A pair made of sulfur on the nitrogen site and carbon on the nitrogen site in wurtzite AlN (energetically preferred configuration in each charge state) was studied in r²SCAN (remark: not checked against measurements), where its Ω_rel at q = 0 equals 16.1 Å³, its slope of the defect formation energy versus biaxial strain in the (001) plane (tensile positive) for charge state 0 equals -340 meV/% and its formation energy change per unit tensile strain under [100] uniaxial stress, defect charge 0 equals -121 meV/%.
Within rev-vdW-DF2, Ti(CH3CH(CH2)O)(CH3CH(CH3)O) adsorbed on Si/Ti-terminated Ti5Si3(0001) (remark: the program warned about an electronic state) is found to have a Ti–O bond length in the adsorbate of 1.99 Å and a C–O bond length in the adsorbate of 1.45 Å.
the reactant complex of the gas-phase abstraction Ru(C2H5)Cp(CO)2 + O → Ru(C2H4)Cp(CO)2 + OH (2S+1 = 3) was studied in PBE0-D3(BJ)//ωB97X-D3(BJ) (remark: not checked against measurements), where its H − H(separated reactants) at 298 K equals -34.2 kJ mol⁻¹.
Within r2SCAN ΔSCF on r2SCAN+rVV10 geometries, a surface Hf atom (bonded to 6 O, and to O of the adsorbate; 1.2 Å below the adsorbate-free surface's top heavy atom) beside reacted tBuOH (split into C4H9O (on Hf) and H (on O)) on bare monoclinic HfO2(-111) (coverage 0.76 per nm²) (remark: its lab check passed, but had no case like this; other products may be lower; less sure for a transition metal in a compound) is found to have a Hf 4f7/2 CLS relative to the substrate component of -0.38 eV, an initial-state term of ΔE_B(Hf 4f7/2) relative to the substrate line of -0.48 eV and a Hf 4f7/2 final-state shift vs. the substrate line of 0.10 eV.
A vacant aluminum site in theta-Al₂O₃ (aluminum site having 4 oxygen neighbours, mean distance 1.77 Å, excess of spin-up over spin-down worth 2 μB at charge +1 and 3 μB at charge 0) was studied in HISS (remark: the spin is unsure; from an extrapolated curve; such values missed their lab check), where its Franck–Condon shift d_FC in charge state 0, from the geometry of charge state +1 equals 7.13 eV.
An O atom (bonded to 4 In at 2.17 to 2.46 Å) in In₂O₃ (amorphous) (pristine, quenched model 7) was studied in r2SCAN with semicore states (remark: such values missed their lab check; a learned potential made the glass), where its ¹⁷O quadrupole coupling constant (C_Q) equals 3.44 MHz.
Me3SiCl/Ni(100) (clean surface) (molecular adsorption, coverage 1.04 nm⁻²) was studied in rev-vdW-DF2 (remark: the same calculation in r2SCAN+rVV10 missed its lab check; at best metastable, as a reacted form is lower in r2SCAN+rVV10), where its binding energy to the surface (negative if bound) equals -0.67 eV.
A pair made of scandium on the silicon site and phosphorus on the silicon site in 4H-SiC (energetically preferred configuration in each charge state) was studied in HSE (remark: not checked against measurements), where its ΔE_f (q = 0) at a hydrostatic volume change ΔV/V_0 = -1.5% equals 151 meV, its ΔE_f (q = 0) at a hydrostatic volume change ΔV/V_0 = +1.5% equals -148 meV, its ΔE_form (-2% biaxial strain, (001) plane, q = 0) equals 466 meV, its ΔE_form (+2% biaxial strain, (001) plane, q = 0) equals -493 meV, its change in defect formation energy at -1% strain under uniaxial stress along [100] for charge state 0, most favorable orientation equals 78 meV and its change in defect formation energy at +1% strain under uniaxial stress along [100] for charge state 0, most favorable orientation equals -123 meV.
Within HSE06-D3(BJ)//r2SCAN+rVV10, the reaction CH2* → CH* + H* (decomposition of an adsorbed fragment; the group's H moves to a surface Ge atom that is bonded to its site) bridging neighbouring atoms of two dimers in one row (Ge and Ge) on (001)-(2×1) surface of Ge, clean away from the reaction site (surface cell area 2.56 nm²) (remark: r2SCAN+rVV10 missed its lab check on barriers; other bonds change too; the surface rearranged as it relaxed) is found to have a reverse activation barrier E_a(rev) of 2.16 eV.
Within HSE, manganese on the silicon site in zincblende Si₀.₅Ge₀.₅ (space group F4̄3m) (an ordered alloy, charge -1, spin 2, about Cs symmetry, nucleus: Ge with 3 Si at 2.37 to 2.38 Å and 1 Mn at 2.46 Å, 2.46 Å from the atom with the most spin) (remark: may be spin-contaminated; the isotropic part lacks core polarization) is found to have an a_iso(⁷³Ge) of 5.05 MHz and an anisotropic ⁷³Ge hyperfine coupling constant b (A∥ = a + 2b) of -0.11 MHz.
Within HSE, Mg on C's site next to N on C's site in C (space group Fd-3m) (charge 0, spin 1/2, about Cs symmetry, nucleus: C with 4 C at 1.49 to 1.56 Å and 1 Mg at 2.53 Å, 1.49 Å from the atom with the most spin, mean of 2 alike) is found to have a smallest-magnitude principal value of the ¹³C hyperfine tensor of -13.1 MHz, an intermediate-magnitude principal value of the ¹³C hyperfine tensor of -18.7 MHz, an A(¹³C) principal value (largest in magnitude) of -20.5 MHz and a core spin-polarisation contribution to the ¹³C Fermi contact term of 0.24 MHz.
Interstitial Mo in wurtzite GaN (space group P63mc) (charge +2, spin 1, about Cs symmetry, nucleus: N with 4 Ga at 1.99 to 2.06 Å and 1 Mo at 2.25 Å, 2.25 Å from the atom with the most spin, mean of 2 alike) was studied in HSE, where its p-orbital spin population in the atom's PAW sphere equals 0.029 electrons.
the aqueous cleavage of the Ti-N bond of Ti(OOH)(OH)2-NHTi(OH)3 (a cluster model of titanium nitride in peroxide) by HF (3 further explicit waters, etchant at 1 mol/L, a path on which the metal first binds the new group) was studied in ωB97M-V/SMD//B3LYP-D4 (remark: this method missed its lab check; the metal has fewer neighbors than in many solids, so may react far more easily than its film; the metal may hold too few waters; ωB97M-V's barriers on metals are below measured ones; forms with a further bridge, which can be much lower, were left out), where its ΔG‡ at 25 °C (maximum rise in G from the reactants or any prior minimum) equals 24.0 kJ mol⁻¹ and its base-10 logarithm of the per-bond Eyring rate in s⁻¹ at 25 °C and an etchant concentration of 1 mol L⁻¹ equals 8.6.
Within RPBE, a single In adatom on bare CoSi2(111), ending in a Si-Co-Si trilayer (unreacted with the surface) (remark: the same calculation in r2SCAN+rVV10 missed its lab check) is found to have an adatom adsorption energy vs. free atom, sign chosen so that positive means bound of 2.67 eV.
a shorted FeCAP made of (001)-oriented Pca21 Hf₀.₅Zr₀.₅O₂ and Mo(110) electrodes (8 cation planes thick, ordered alloy, epitaxially strained bcc Mo, ideally abrupt interfaces, single polar domain, polarization with cubic fluorite as zero, directed toward the top, extra O atom between bottom-counted cation planes 3 and 4, one per 79 Å², neutral) was studied in r2SCAN+rVV10 (remark: not checked against measurements), where its added-O formation energy with O₂ at 0 K as reference, no corrections equals 1.37 eV, its defect-induced change in total Bader electron population of the bottom electrode's host atoms equals 0.00, its net electrons gained by the top electrode's host atoms from the defect (QTAIM) equals 0.00 and its Bader charge of the added O equals -0.72 e.
Within optB88-vdW//rev-vdW-DF2, Hf(NH)Br₄* → Hf(NH)Br₃* + Br* on Hf/N-terminated HfN(100) (remark: this method puts whole depositions too far uphill) is found to have a reaction energy for separately adsorbed reactants and products of -0.67 eV.
the reaction Ru(CH2CHCHCH2)(PhEt)* + O* → Ru(PhEt)* + CH2CHCHCH2O* on Ru(10-11) (PhEt: ethylbenzene) was studied in harmonic transition-state theory on optB88-vdW//rev-vdW-DF2 (remark: the same calculation in rev-vdW-DF2 missed its lab check on barriers; an adsorbate's ring lies on the surface, and has nearly left its metal; the barrier may be far too high, as the path may not begin at the reactant's lowest pose; an earlier saddle may be higher), where its common logarithm of the rate constant of the forward reaction in s⁻¹ per site, at 200 °C and unit coverages equals -8.7, its common logarithm of the rate constant of the forward reaction in s⁻¹ per site, at 300 °C and unit coverages equals -4.8 and its common logarithm of the rate constant of the forward reaction in s⁻¹ per site, at 400 °C and unit coverages equals -2.0.
Within transition-state theory on RPBE//r2SCAN+rVV10, the etch step *W + *OH + HF(g) → *W-F + H2O(g) (HF turning OH into H2O; once the site has reacted with 1 HF) on pristine monoclinic WO₃(001) (surface unit cell of 1.08 nm²) (remark: not checked against measurements; the barrier may be largely the molecule's release from another site; the products lie above the transition state) is found to have a log10 r (r in s⁻¹ per free site) from the gas phase at 1 Torr, 600 °C of 1.8.
Within RPBE on r2SCAN+rVV10 geometries, a shorted FeCAP made of (111)-oriented Pca21 Hf₀.₅Zr₀.₅O₂ and Ru(0001) electrodes (6 cation planes thick, ordered alloy, hcp Ru strained to fit the film, abrupt single-domain model, polarization counted from cubic fluorite, with Ge in place of all the outermost cations at its top interface) (remark: not checked against measurements; such voltages were far off in lab checks, mostly with the wrong sign) is found to have a built-in potential V_bi (n-type Schottky barrier at the top electrode minus that at the bottom, at D = 0) of 0.41 V.
Within RPBE ΔSCF on r2SCAN+rVV10 geometries, a C atom (bonded to 3 H and S) of intact adsorbed MeSO3H on uncovered (0001) face of cobalt (adsorbed at a surface density of 1.19 × 10¹⁴ per cm²) (remark: its lab check passed, but had no case like this; at best metastable, as a reacted form is lower) is found to have a BE(C 1s) relative to the Fermi edge with single-line experimental calibration of 285.62 eV.
Within harmonic transition-state theory on rev-vdW-DF2, the reaction TiF4* → TiF3* + F* on Al-terminated γ-TiAl(110) precovered with 17.5 Al per nm² (1.37 nm² cell) (remark: this method missed its lab check on clean surfaces' barriers; the saddle has no imaginary mode on a rigid slab; may be too fast, as any rise to the separated fragments isn't counted) is found to have a log₁₀ of the forward rate constant k_f (s⁻¹) at 200 °C of 6.0, a log₁₀ of the forward rate constant k_f (s⁻¹) at 300 °C of 7.3, a log₁₀ of the forward rate constant k_f (s⁻¹) at 400 °C of 8.3 and a log10 of the reactive sticking coefficient at 300 °C of 0.0.
Within rev-vdW-DF2//r2SCAN+rVV10, the ligand transfer F* + SiF2Cl2 → Cl* + SiF3Cl, which hands Cl to a top La atom (originally bonded to 9 F) on (0001) surface of LaF₃ (surface unit cell of 1.33 nm²) (remark: r2SCAN+rVV10 missed its lab check on barriers; a higher saddle may lie on the way; other bonds change too; the saddle covers only a later part of the step) is found to have a transition state energy with respect to the separated reactants of -0.23 eV.
Within r2SCAN+rVV10, perovskite-phase BaTiO₃ with Na occupying 2 of the Ba sites and Nb occupying 2 of the Ti sites in 8 formula units (Cm (No. 8), one SQS, σ_ij = 0) (remark: not checked against measurements) is found to have an average Nb–ligand bond length of 1.981 Å, a shortest Nb–ligand distance of 1.928 Å, a Nb effective coordination number of 5.8, a maximum Nb displacement from the ideal position of 0.13 Å and a maximum O displacement from the ideal position of 0.05 Å.
A pair made of aluminum on the zirconium site and aluminum on the zirconium site in ordered Hf₀.₅Zr₀.₅O₂ (space group Pc) (polar orthorhombic phase, Hf and Zr in alternate (001) planes, charge -1, spin 1/2, about C1 symmetry, nucleus: Zr with 7 O at 2.04 to 2.32 Å, 3.55 Å from the atom with the most spin) was studied in HSE (remark: this charge is never the stable one; the isotropic part lacks core polarization), where its ⁹¹Zr anisotropic hyperfine coupling constant b (A∥ = a + 2b) equals -0.50 MHz.
thermal ALD of ScSi on Sc/Si-terminated ScSi(010) (axes c < a < b) from Sc(acac)3, then SiH3Cl (doses: 10 Pa for 2 s then 100 Pa for 10 s, with 5 s purges, acac: acetylacetonate) was studied in a mean-field microkinetic model on optB88-vdW//rev-vdW-DF2 (worse than guessing on published processes) (remark: this model missed its lab check; the model has no silicide that is richer in Si; the precursor already loosens a ligand as it lands; the model has no sink for the precursor's carbon, so any that stays limits growth; no growth of ScSi, with solid C favoured; that may be false, as this functional puts deposition too far uphill), where its net Sc growth per cycle at 300 °C equals 0.00 atoms/nm².
Within r2SCAN+rVV10//rev-vdW-DF2, RuCl₃* → RuCl₂* + Cl* on Al/Ru-terminated RuAl(110) (remark: this method puts whole depositions too far uphill; the slab's lower magnetic state isn't used) is found to have a reaction energy for separately adsorbed reactants and products of -0.44 eV.
Within r2SCAN+rVV10, the reaction O-Mn(EtCp)* + H2O → O-Mn(OH)* + EtCpH (co-reactant's ligand exchange; following O-H* + Mn(EtCp)2 → O-Mn(EtCp)* + EtCpH; the grafted Mn is bonded to one O and one OH of the surface) on α-cristobalite SiO₂(101) with 4.9 single Si-OH groups per nm² (surface cell area 1.63 nm²) (remark: not checked against measurements) is found to have a precursor-state adsorption energy before reaction (negative = bound) of -0.79 eV, a ΔE_rxn from the separated reactants to the separated products of 0.10 eV, an E(adsorbed products) − E(separated reactants), before desorption of -0.70 eV and an energy of desorption of the gaseous product of 0.80 eV.
the step in which adsorbed WF₆ and adsorbed Al react to give adsorbed WF₅ and adsorbed AlF on W(110) was studied in r2SCAN+rVV10//rev-vdW-DF2 (remark: the same calculation in rev-vdW-DF2 missed its lab check; an adsorbed state has a lower form, perhaps behind a barrier; the saddle is only one stage's, and another may be higher; DFT didn't follow the whole path), where its E_act vs. separately adsorbed reactants equals 0.40 eV.
Within r2SCAN ΔSCF on r2SCAN+rVV10 geometries, an O atom (in C13H17HfO; bonded to C and Hf) of reacted Hf(MeCp)2Me(OMe) (split into C13H17HfO (on O) and CH3 (on Cu)) on bare Cu₂O (111) substrate (adsorbed at a surface density of 0.81 × 10¹⁴ per cm²) (remark: not checked against measurements; another termination may be more stable; the surface is metastable, as it has a lower form; includes a rearrangement of the slab; other products may be lower) is found to have an initial-state part of the O 1s shift (relative to O bonded to C and Hf in gaseous Hf(MeCp)2Me(OMe)) of 1.44 eV.
The etch step HCl(g) → Cl (on 1 Y) + H (on 1 O) (HCl splitting its H-Cl bond, starting over Y and O) on hydroxylated bixbyite Y2O3(111), with 3.1 bridging OH per nm² (1.94 nm² cell) was studied in rev-vdW-DF2//r2SCAN+rVV10 (remark: not checked against measurements), where its reaction energy ΔE_r from the isolated reactants to the product equals -2.03 eV.
An F atom (bonded to Ti of the surface) of reacted hexafluoroacetylacetone (enol) (split into C5H2F5O2 (on Ti) and F (on Ti)) on bare TiN (100) substrate (adsorbed at a surface density of 0.86 × 10¹⁴ per cm²) was studied in r2SCAN ΔSCF on r2SCAN+rVV10 geometries (remark: not checked against measurements; other products may be lower), where its core-level F 1s binding-energy shift (relative to F bonded to C in gaseous Hhfac, a mean over 3 such atoms, after adding the adsorbate-free surface's work function) equals -7.90 eV, its initial-state part of the F 1s shift (relative to F bonded to C in gaseous Hhfac, a mean over 3 such atoms, after adding the adsorbate-free surface's work function) equals -4.37 eV and its final-state (screening) part of the F 1s shift (relative to F bonded to C in gaseous Hhfac, a mean over 3 such atoms, after adding the adsorbate-free surface's work function) equals -3.53 eV.
single V atom on free-standing monolayer 1H-MoTe₂ with one Te of the top layer substituted by O was studied in HSE06+rVV10 on r2SCAN+rVV10 geometries (remark: not checked against measurements), where its energy barrier for passing through the monolayer from its lowest-energy site equals 2.68 eV.